Calculated properties

Rh1 Ru2 Ti3 (No. 123) | r²SCAN | principal EFG component Vzz at the Ru site: 0.22 ×10²¹ V/m² | electric field gradient asymmetry η at the ruthenium nucleus: 0.00 | Ru quadrupolar coupling constant CQ (absolute value): 2.41 MHz | highest nuclear quadrupole resonance frequency of ruthenium: 0.723 MHz | principal EFG component Vzz at the Rh site: -3.46 ×10²¹ V/m² | electric field gradient asymmetry η at the rhodium nucleus: 0.00
Au1 Mo1 Ta1 (No. 11) | r²SCAN | principal EFG component Vzz at the Ta site: 6.33 ×10²¹ V/m² | electric field gradient asymmetry η at the tantalum nucleus: 0.02 | Ta quadrupolar coupling constant CQ (absolute value): 486 MHz | highest nuclear quadrupole resonance frequency of tantalum: 104 MHz | principal EFG component Vzz at the Mo site: -0.79 ×10²¹ V/m² | electric field gradient asymmetry η at the molybdenum nucleus: 0.49
Ca1 Cl1 Fe1 O2 (No. 12) | r²SCAN+U | principal EFG component Vzz at the Cl site: 1.77 ×10²¹ V/m² | electric field gradient asymmetry η at the chlorine nucleus: 1 | Cl quadrupolar coupling constant CQ (absolute value): 3.50 MHz | highest nuclear quadrupole resonance frequency of chlorine: 2.02 MHz
InNb6S8 (P-3) | r²SCAN | principal EFG component Vzz at the In site: -13.4 ×10²¹ V/m² | electric field gradient asymmetry η at the indium nucleus: 0.00 | In quadrupolar coupling constant CQ (absolute value): 251 MHz | highest nuclear quadrupole resonance frequency of indium: 41.8 MHz | principal EFG component Vzz at the Nb site: -2.93 ×10²¹ V/m² | electric field gradient asymmetry η at the niobium nucleus: 0.65
C2 O6 Sb1 Tl1 (No. 15) | r²SCAN+rVV10 | principal EFG component Vzz at the Tl site: -13.1 ×10²¹ V/m² | electric field gradient asymmetry η at the thallium nucleus: 0.34 | principal EFG component Vzz at the Sb site: -30.2 ×10²¹ V/m² | electric field gradient asymmetry η at the antimony nucleus: 0.48 | Sb quadrupolar coupling constant CQ (absolute value): 397 MHz | highest nuclear quadrupole resonance frequency of antimony: 114 MHz
Hf2CP (R-3m) | r²SCAN | principal EFG component Vzz at the Hf site: 2.43 ×10²¹ V/m² | electric field gradient asymmetry η at the hafnium nucleus: 0.00 | Hf quadrupolar coupling constant CQ (absolute value): 198 MHz | highest nuclear quadrupole resonance frequency of hafnium: 42.3 MHz | principal EFG component Vzz at the C site: -0.04 ×10²¹ V/m² | principal EFG component Vzz at the P site: -0.18 ×10²¹ V/m²
HfTi2InC (P4/mmm) | r²SCAN | principal EFG component Vzz at the C site: 0.27 ×10²¹ V/m² | electric field gradient asymmetry η at the carbon nucleus: 0.05
Ba2 S6 Th1 Zr1 (No. 14) | r²SCAN+rVV10 | principal EFG component Vzz at the Ba site: -4.54 ×10²¹ V/m² | electric field gradient asymmetry η at the barium nucleus: 0.37 | Ba quadrupolar coupling constant CQ (absolute value): 25.9 MHz | highest nuclear quadrupole resonance frequency of barium: 13.3 MHz | principal EFG component Vzz at the Th site: 3.43 ×10²¹ V/m² | electric field gradient asymmetry η at the thorium nucleus: 0.80
As6 Cu1 Ni1 (No. 12) | r²SCAN | principal EFG component Vzz at the Ni site: -0.96 ×10²¹ V/m² | electric field gradient asymmetry η at the nickel nucleus: 0.56 | Ni quadrupolar coupling constant CQ (absolute value): 3.78 MHz | highest nuclear quadrupole resonance frequency of nickel: 1.99 MHz | principal EFG component Vzz at the Cu site: 0.92 ×10²¹ V/m² | electric field gradient asymmetry η at the copper nucleus: 0.14
Al2 Li3 (No. 166) | r²SCAN | principal EFG component Vzz at the Al site: 0.73 ×10²¹ V/m² | electric field gradient asymmetry η at the aluminum nucleus: 0.00 | Al quadrupolar coupling constant CQ (absolute value): 2.60 MHz | highest nuclear quadrupole resonance frequency of aluminum: 0.780 MHz
Ac2 K1 O6 Ta1 (No. 12) | r²SCAN | principal EFG component Vzz at the K site: 1.81 ×10²¹ V/m² | electric field gradient asymmetry η at the potassium nucleus: 0.58 | K quadrupolar coupling constant CQ (absolute value): 2.65 MHz | highest nuclear quadrupole resonance frequency of potassium: 1.40 MHz | principal EFG component Vzz at the Ta site: 23.0 ×10²¹ V/m² | electric field gradient asymmetry η at the tantalum nucleus: 0.06
S2 Sn1 Ti1 (No. 194) | r²SCAN | principal EFG component Vzz at the Ti site: -3.41 ×10²¹ V/m² | electric field gradient asymmetry η at the titanium nucleus: 0.00 | Ti quadrupolar coupling constant CQ (absolute value): 20.4 MHz | highest nuclear quadrupole resonance frequency of titanium: 4.37 MHz | principal EFG component Vzz at the Sn site: 12.1 ×10²¹ V/m² | electric field gradient asymmetry η at the tin nucleus: 0.00